First-principles data

* Ta–N bond cleavage in TaO(OH)₂-NHTaO(OH)₂ (a cluster model of an oxidized tantalum nitride surface) by H₃PO₄ in aqueous solution, 3 extra explicit H2O, [etchant] = 1 M, incoming ligand coordinates to the metal first: ωB97M-V/SMD//B3LYP-D4 (remark: this method missed its lab check; the change with temperature is unreliable; another path, with a much lower barrier, may be taken instead; rough, as its top isn't a saddle; the metal has fewer neighbors than in many solids, so may react far more easily than its film; the metal may hold too few waters; ωB97M-V's barriers on metals are below measured ones; forms with a further bridge, which can be much lower, were left out) ΔG‡ at 80 °C (maximum rise in G from the reactants or any prior minimum) 42.3 kJ mol⁻¹, decadic logarithm of the Eyring–Polanyi rate per bond in s⁻¹ at 80 °C with etchant at 1 mol dm⁻³ 6.6, ΔG‡ at 160 °C (maximum rise in G from the reactants or any prior minimum) 41.5 kJ mol⁻¹, decadic logarithm of the Eyring–Polanyi rate per bond in s⁻¹ at 160 °C with etchant at 1 mol dm⁻³ 8.0
* (101) surface of α-cristobalite SiO₂ with a single-silanol density of 4.9 nm⁻², O atom (in GeH3O3; bonded to 2 O) of the adsorbed product of the step O-GeH3* + O3 → O-GeH2(OOOH)* (earlier: Ge2H6 binds at O-H and loses GeH3 as GeH4; GeH3 = germyl), surface coverage 0.61 nm⁻²: r²SCAN ΔSCF on r²SCAN+rVV10 geometries (remark: its lab check passed, but had no case like this; the product may have lower forms; less sure, as electrons probably drifted into a level that the hole pulls down) binding energy E_b of the oxygen 1s level with respect to the vacuum level of the surface without adsorbates (calibrated to one measured line) 540.99 eV, O 1s CLS relative to the substrate component 3.02 eV, final-state term of ΔE_B(O 1s) relative to the substrate peak -0.07 eV
* GaSb (F-43m) at a substitutional C doping level of 5.5×10²⁰ cm⁻³ (Ga-site dopant fraction x = 3.12%), ordered neutral dopants, r2SCAN+rVV10 lattice parameters of the pristine host, spin-orbit coupling neglected: r²SCAN (remark: not checked against measurements; its carriers are neither clearly free nor bound; the conduction band edge is ill-defined) change in energy on doping of the lowest level arising from the conduction band edge splitting -0.803 eV, spectral weight of the lowest level of the split conduction band edge 32 %, ΔE_C on doping, 2nd-lowest sublevel of the split edge 0.109 eV, fraction of conduction-band-edge spectral weight in the second lowest of the split levels 55 %
* HF-mediated Si–O bond hydrolysis in Si(OSiH₃)₃–OH (SiO₂ cluster model) in water, 3 added explicit waters, c(etchant) = 1 mol/L, along the associative path: PBE0-D3(BJ)/SMD//B3LYP-D4 (remark: this method missed its lab check) Gibbs free energy of the reactant complex relative to the separated reactants at 25 °C 19.4 kJ mol⁻¹, first transition-state Gibbs energy referenced to infinitely separated reactants (silicon–oxygen bond formation and 3 hydrogen transfers, 25 °C) 82.7 kJ mol⁻¹, Gibbs free energy change for forming the intermediate adduct from the separated reactants at 25 °C 65.9 kJ mol⁻¹, Gibbs free energy change ΔG on going from the separated reactants to the second TS (Si–O scission) at 25 °C 70.4 kJ mol⁻¹, product-complex free energy at 25 °C, referenced to the free reactants 24.6 kJ mol⁻¹